{"formula": "L21 AlFe₂V", "case": "(001) biaxial strain, ε∥ = +1%, ε⊥ = 0", "xc": "AM05", "N(E) within ~0.2 eV of EF [states/eV per atom]": 0.121}
{"formula": "pyrite-type GeN₂", "case": "-1% isotropic strain within the (001) plane", "xc": "DFT-PBEsol", "calculated min. direct gap [eV]": 3.045}